First-principles data

Crystal & Symmetry & Case & Functional & Result & experiment \\
\hline
β-AlGaO$_3$ & - & (110) surface plane, film thickness 11.6 Å & LDA & ionization energy 6.2 eV & - \\
PbS & P6$_3$mc & (11-20) surface plane, film thickness 8.2 Å & HSE06@PBE & ionization energy 5.0 eV & PbS (Fm-3m): ionisation energy 5 eV (photoemission threshold) \\
PtZrTa$_2$Se$_8$ & C2 & - & PBE+D3(BJ) & enthalpy of formation -0.7 eV per atom & - \\
Al$_{10}$MoTi & R-3 & substitutional tin impurity at the aluminum site (Sn$_{Al}$) (next to 9 Al and 3 Ti), 1 in every 40 substituted & r2SCAN & energy of substitution 0.9 eV & - \\